crystal; symmetry; theory; remark; extinction coefficient κ (λ = 589 nm)
Li8Rh4Al3Ga; P-43m; PBEsol; doubtful; 3.735
Ga₂Ag₂ZrMg₂; C2/m; r2SCAN; doubtful: two programs disagree under PBEsol; 2.511
ordered Cd₀.₂₅Hg₀.₇₅S; Pm3̄m; r2SCAN; doubtful; 0.414
HfAl2Ga; F222; AM05; doubtful; 2.347